With r²SCAN+U, we obtain for SrCu2GaF8 (P-1) a plasma frequency of 0.71 eV, a vF,rms of 0.73 ×10⁵ m/s, an interconnect figure of merit ρλ of 74.9 ×10⁻¹⁶ Ω m², a lowest Drude plasma frequency of 0.24 eV, a maximum Drude plasma frequency of 0.95 eV and a ρ × λ (best axis) of 45.2 ×10⁻¹⁶ Ω m².
Calculations on Ga3ZnMn4 (Pmmm) with r2SCAN meta-GGA yield a plasma frequency of 3.97 eV, a vF,rms of 4.05 ×10⁵ m/s, an interconnect figure of merit ρλ of 14.0 ×10⁻¹⁶ Ω m², a lowest Drude plasma frequency of 3.57 eV, a maximum Drude plasma frequency of 4.64 eV and a ρ × λ (best axis) of 12.0 ×10⁻¹⁶ Ω m².
With r2SCAN meta-GGA, we obtain for CuPdNiTi (I-4m2) a plasma frequency of 4.26 eV, a vF,rms of 4.56 ×10⁵ m/s, an interconnect figure of merit ρλ of 13.1 ×10⁻¹⁶ Ω m², a lowest Drude plasma frequency of 3.87 eV, a maximum Drude plasma frequency of 4.93 eV and a ρ × λ (best axis) of 9.61 ×10⁻¹⁶ Ω m².
With r2SCAN meta-GGA, we obtain for Sn3Pd12As (P4/mmm) a plasma frequency of 2.29 eV, a vF,rms of 3.86 ×10⁵ m/s, an interconnect figure of merit ρλ of 37.8 ×10⁻¹⁶ Ω m², a lowest Drude plasma frequency of 1.65 eV, a maximum Drude plasma frequency of 2.55 eV and a ρ × λ (best axis) of 29.8 ×10⁻¹⁶ Ω m².
With r2SCAN meta-GGA, we obtain for Ta3CrGa2C2 (P3m1) a plasma frequency of 3.23 eV, a vF,rms of 3.89 ×10⁵ m/s, an interconnect figure of merit ρλ of 21.6 ×10⁻¹⁶ Ω m², a lowest Drude plasma frequency of 0.87 eV, a maximum Drude plasma frequency of 3.91 eV and a ρ × λ (best axis) of 15.0 ×10⁻¹⁶ Ω m².
With r2SCAN meta-GGA, we obtain for Ir2Rh2Fe (Immm) a plasma frequency of 4.61 eV, a vF,rms of 3.40 ×10⁵ m/s, an interconnect figure of merit ρλ of 8.70 ×10⁻¹⁶ Ω m², a lowest Drude plasma frequency of 3.51 eV, a maximum Drude plasma frequency of 5.52 eV and a ρ × λ (best axis) of 6.69 ×10⁻¹⁶ Ω m².
Calculations on Ir3CuBa2O12 (P-1) with r²SCAN+U yield a plasma frequency of 1.49 eV, a vF,rms of 1.92 ×10⁵ m/s, an interconnect figure of merit ρλ of 47.0 ×10⁻¹⁶ Ω m², a lowest Drude plasma frequency of 0.98 eV, a maximum Drude plasma frequency of 1.77 eV and a ρ × λ (best axis) of 33.7 ×10⁻¹⁶ Ω m².
Calculations on La4YTe5 (I4/mmm) with r²SCAN+rVV10 yield a plasma frequency of 4.31 eV, a vF,rms of 5.85 ×10⁵ m/s, an interconnect figure of merit ρλ of 16.6 ×10⁻¹⁶ Ω m², a lowest Drude plasma frequency of 3.63 eV, a maximum Drude plasma frequency of 4.61 eV and a ρ × λ (best axis) of 14.7 ×10⁻¹⁶ Ω m².
Calculations on Y4InN2S (P-6m2) with r2SCAN meta-GGA yield a plasma frequency of 3.47 eV, a vF,rms of 4.65 ×10⁵ m/s, an interconnect figure of merit ρλ of 19.5 ×10⁻¹⁶ Ω m², a lowest Drude plasma frequency of 1.36 eV, a maximum Drude plasma frequency of 4.14 eV and a ρ × λ (best axis) of 13.8 ×10⁻¹⁶ Ω m².
Calculations on Sn3AlIr2Ca2 (Cm) with r2SCAN meta-GGA yield a plasma frequency of 4.14 eV, a vF,rms of 5.86 ×10⁵ m/s, an interconnect figure of merit ρλ of 17.7 ×10⁻¹⁶ Ω m², a lowest Drude plasma frequency of 3.47 eV, a maximum Drude plasma frequency of 5.03 eV and a ρ × λ (best axis) of 12.7 ×10⁻¹⁶ Ω m².
Calculations on PtHf2Ge2 (C2/m) with r2SCAN meta-GGA yield a plasma frequency of 2.63 eV, a vF,rms of 4.22 ×10⁵ m/s, an interconnect figure of merit ρλ of 32.9 ×10⁻¹⁶ Ω m², a lowest Drude plasma frequency of 2.38 eV, a maximum Drude plasma frequency of 2.90 eV and a ρ × λ (best axis) of 29.5 ×10⁻¹⁶ Ω m².
With r2SCAN meta-GGA, we obtain for Ru5MgY2B2 (P4/mbm) a plasma frequency of 3.93 eV, a vF,rms of 3.12 ×10⁵ m/s, an interconnect figure of merit ρλ of 12.0 ×10⁻¹⁶ Ω m², a lowest Drude plasma frequency of 2.48 eV, a maximum Drude plasma frequency of 5.84 eV and a ρ × λ (best axis) of 6.37 ×10⁻¹⁶ Ω m².
With r2SCAN meta-GGA, we obtain for LaZrPd4Al2 (P-6m2) a plasma frequency of 4.07 eV, a vF,rms of 4.08 ×10⁵ m/s, an interconnect figure of merit ρλ of 13.7 ×10⁻¹⁶ Ω m², a lowest Drude plasma frequency of 2.44 eV, a maximum Drude plasma frequency of 4.68 eV and a ρ × λ (best axis) of 10.7 ×10⁻¹⁶ Ω m².
With r2SCAN meta-GGA, we obtain for CaRh2GaGe (P4/nmm) a plasma frequency of 4.43 eV, a vF,rms of 5.86 ×10⁵ m/s, an interconnect figure of merit ρλ of 15.4 ×10⁻¹⁶ Ω m², a lowest Drude plasma frequency of 3.93 eV, a maximum Drude plasma frequency of 4.66 eV and a ρ × λ (best axis) of 13.5 ×10⁻¹⁶ Ω m².
With r2SCAN meta-GGA, we obtain for In4Y4La3 (Immm) a plasma frequency of 1.67 eV, a vF,rms of 2.31 ×10⁵ m/s, an interconnect figure of merit ρλ of 43.3 ×10⁻¹⁶ Ω m², a lowest Drude plasma frequency of 1.34 eV, a maximum Drude plasma frequency of 2.01 eV and a ρ × λ (best axis) of 30.9 ×10⁻¹⁶ Ω m².
Calculations on PtIr2V3 (P4/mmm) with r2SCAN meta-GGA yield a plasma frequency of 5.14 eV, a vF,rms of 4.00 ×10⁵ m/s, an interconnect figure of merit ρλ of 8.30 ×10⁻¹⁶ Ω m², a lowest Drude plasma frequency of 4.35 eV, a maximum Drude plasma frequency of 5.49 eV and a ρ × λ (best axis) of 6.93 ×10⁻¹⁶ Ω m².